compound, symmetry, method, remark, ΔE_mix vs. Imma Ca₃SiO and Imma Ba₃SiO [meV atom⁻¹]
Ba₂CaSiO, "C2/m, #12", PBEsol+D3(BJ), doubtful: it includes the strain energy of another functional's geometry, 69.69
Ba₅CaSi₂O₂, "Imm2, #44", DFT (LDA), doubtful: it includes the strain energy of another functional's geometry, 35.04